CuLi2O2 (C2/m), substitutional Au on the Cu site (Au_Cu), 1/5 substitution | DFT-LDA (remark: doubtful) | density of states within about 0.4 eV of the Fermi level: 0.385 states/eV per atom
NbTa2Sr3O9 (P-3m1) | r2SCAN meta-GGA | density of states within about 0.4 eV of the Fermi level: 0.228 states/eV per atom | energy of mixing from SrTaO3 and SrNbO3 in the Pm-3m structure: -9.133 meV/atom
AlWZrC (P-6m2), substitutional Nb on the Zr site (Nb_Zr), 1/8 substitution | r2SCAN meta-GGA | density of states within about 0.4 eV of the Fermi level: 0.469 states/eV per atom
LiC6 (P6/mmm), substitutional B on the C site (B_C), x_B = 2.78% | DFT (PBEsol) | density of states within about 0.4 eV of the Fermi level: 0.158 states/eV per atom